Calculations on CsMoO7Re in Cmc2_1, orthorhombic (temperature: 300) with PET-MAD, anharmonic (SCPH), static frequency at 300 K, on a structure that the potential relaxed and DFT didn't yield a static frequency of the lowest Γ-point optical phonon at 300 K from SCPH with a machine-learned potential of 28 1/cm.
With PET-OMAD, anharmonic (SCPH), static frequency at 300 K, on a structure that the potential relaxed and DFT didn't, we obtain for AgBHg2Se4 in I-4, tetragonal (temperature: 300) a static frequency of the lowest Γ-point optical phonon at 300 K from SCPH with a machine-learned potential of 20 1/cm.